Computed values

With SCAN, we obtain for Ru6Al5Pb in Cmmm (remark: doubtful: it includes the strain energy of another functional's geometry) an energy of formation of -0.53 eV per atom.

Calculations on ordered CoGa0.8Al0.2 in P4/mmm with PET-OMat-S (machine-learned potential) yield a volume of 11.9 Å³ per atom.

With DFT-PBEsol, we obtain for YNiCu in Pmma (biaxial ε∥ = +2%, (100) plane) a volume of 17.5 Å³ per atom.

Calculations on ordered Hf0.5Ti0.5Zr2Sn2 in P4/m with HISS yield a calculated band gap of 0.00 eV.